Simulation summary

| Formula | Space group | Case | Method | Remark | Result |
|---|---|---|---|---|---|
| cubic Sc2IrCo | Fm-3m, no. 225 | - | DFT (PBEsol) | - | density of states within about 0.4 eV of the Fermi energy 0.403 states/eV per atom; degree of spin polarisation around EF 14.73 %; largest atomic spin magnetic moment 0.411 μ_B |
| orthorhombic V2IrRh | Cmmm, no. 65 | 1/1 superlattice | r2SCAN+SOC | - | density of states within about 0.4 eV of the Fermi energy 0.686 states/eV per atom |
| NiTi martensite | - | - | WC | - | density of states within about 0.4 eV of the Fermi energy 0.908 states/eV per atom |
| tetragonal Mo4IrRhCo2 | P4/nmm, no. 129 | 2/2 superlattice | DFT-LDA | - | density of states within about 0.4 eV of the Fermi energy 0.748 states/eV per atom |
| orthorhombic GdYRu2Pd2 | Imm2, no. 44 | 1/1 superlattice | DFT (PBEsol) | - | density of states within about 0.4 eV of the Fermi energy 0.745 states/eV per atom; degree of spin polarisation around EF -2.10 %; largest atomic spin magnetic moment 6.813 μ_B |
| monoclinic Hf2Ta2InGa | P2/c, no. 13 | 2/2 superlattice | BEEF-vdW | - | density of states within about 0.4 eV of the Fermi energy 0.696 states/eV per atom |
| tetragonal TaNbCo6 | P4/mmm, no. 123 | 2/2 superlattice | DFT-LDA | - | density of states within about 0.4 eV of the Fermi energy 1.169 states/eV per atom |
| Rh3Mg2In | P4/mmm | - | r2SCAN+D3(BJ)-ATM | - | density of states within about 0.4 eV of the Fermi energy 0.434 states/eV per atom |
| Fe4Pt6CoNi | P4/mmm | 2 + 2 superlattice | r2SCAN meta-GGA | - | density of states within about 0.4 eV of the Fermi energy 0.733 states/eV per atom; degree of spin polarisation around EF -59.03 %; largest atomic spin magnetic moment 3.279 μ_B |
| hexagonal InTe | P63/mmc, no. 194 | - | WC | - | density of states within about 0.4 eV of the Fermi energy 0.316 states/eV per atom |
| tetragonal TiIr | - | - | HSE06 hybrid DFT | - | density of states within about 0.4 eV of the Fermi energy 0.577 states/eV per atom |
| cubic Cr3Cu | Pm-3n, no. 223 | - | OFR2 | - | density of states within about 0.4 eV of the Fermi energy 1.118 states/eV per atom |
| Hg4SrBi2 | R-3m | - | DFT (PBEsol) | - | density of states within about 0.4 eV of the Fermi energy 0.342 states/eV per atom |
| tetragonal Ti4ZnRh | P4/nmm, no. 129 | 2/2 superlattice | PBEsol+SOC | - | density of states within about 0.4 eV of the Fermi energy 0.756 states/eV per atom |
| monoclinic Sc3BiSbTe | P2/m, no. 10 | 1/1 superlattice | r2SCAN+SOC | - | density of states within about 0.4 eV of the Fermi energy 0.457 states/eV per atom |
| Co2TeSeS2 | P21 | 2 + 2 superlattice | r2SCAN meta-GGA | doubtful: the cells may be in different spin or electronic states, so their differences needn't come from the stated change | density of states within about 0.4 eV of the Fermi energy 0.763 states/eV per atom |
| FeCo2Zn | Fm-3m | - | r2SCAN meta-GGA | - | density of states within about 0.4 eV of the Fermi energy 0.771 states/eV per atom; degree of spin polarisation around EF -58.95 %; largest atomic spin magnetic moment 2.887 μ_B; orbital moment of the most magnetic element 0.039 μ_B |
| monoclinic Sr2Ca2NiCo3 | Pm, no. 6 | 2/2 superlattice | DFT (PBEsol) | - | density of states within about 0.4 eV of the Fermi energy 1.049 states/eV per atom; degree of spin polarisation around EF -41.92 %; largest atomic spin magnetic moment 0.941 μ_B |
| PtGaSi | P4/nmm | - | DFT-LDA | - | density of states within about 0.4 eV of the Fermi energy 0.324 states/eV per atom |
| cubic TiMnCoGa | F-43m, no. 216 | - | DFT (PBEsol) | - | density of states within about 0.4 eV of the Fermi energy 0.984 states/eV per atom; degree of spin polarisation around EF -63.69 %; largest atomic spin magnetic moment 0.892 μ_B |
| cubic AuZn2 | Fm-3m, no. 225 | - | LDA+SOC | - | density of states within about 0.4 eV of the Fermi energy 0.357 states/eV per atom |
| Ni2GaSiGe2 | P1 | - | DFT (PBEsol) | - | density of states within about 0.4 eV of the Fermi energy 0.262 states/eV per atom |
| tetragonal CoRuNiAl | P4/nmm, no. 129 | 1/1 superlattice | DFT-LDA | - | density of states within about 0.4 eV of the Fermi energy 1.217 states/eV per atom; degree of spin polarisation around EF -19.48 %; largest atomic spin magnetic moment 1.054 μ_B |
| paramontroseite VO2 | - | - | DFT (PBEsol) | - | density of states within about 0.4 eV of the Fermi energy 0.512 states/eV per atom; degree of spin polarisation around EF 85.94 %; largest atomic spin magnetic moment 0.840 μ_B |